Within GGA-PBEsol, boron incorporated on the carbon sublattice (B_{C}) in rocksalt SiC [Fm-3m, no. 225] (substitution level 1/27) is found to have a ΔE_sub of 1.11 eV.
Lanthanum incorporated on the magnesium sublattice (La_{Mg}) (site 1 of 2) in Zn2MgO3 [P3m1, no. 156] (substitution level 1/6) was studied in DFT-LDA (remark: doubtful: it includes the strain energy of another functional's geometry), where its ΔE_sub equals 0.54 eV.
Within rev-vdW-DF2, Bi substituting for Te in 2H-WTe2 [P63/mmc] (1 in 16) is found to have a ΔE_sub of 1.52 eV.
Bi substituting for Ge (4-fold site) in Ge2Si7C3 [Cm] (1 in 6) was studied in PET-OMAD-S+D3(BJ) (machine-learned potential), where its ΔE_sub equals 1.89 eV.